Crystal; Space group; System; Method; Result
LaNiGa2; Cmmm, no. 65; N interstitial; DFT-r2SCAN; "Eb of one added N atom 1.08 eV; effective volume of one added nitrogen atom 3.4 Å^3; difference in total cell magnetic moment (with minus without one interstitial N atom) 0.00 Bohr magnetons"
Fe3Al2Si3; P-1, no. 2; H interstitial; r2SCAN, against HSE06's band edges; "donor ionization energy ΔED from the conduction band edge 0.55 eV; energy separation between the deepest defect level and the nearest band edge 0.45 eV; formation energy of H_i⁺ at the VBM 1.00 eV"
Ac7Rh5; Cmcm, no. 63; -; DFT-r2SCAN; magnetic moment 0.00 Bohr magnetons per atom
NiPd2; I4/mmm, no. 139; -; DFT-r2SCAN; "density 11.03 g/cm³; signed distance to the hull of all other phases (positive above) 4 meV atom⁻¹; E_coh per atom 4.30 eV/atom; N(EF) 0.84 per eV per atom"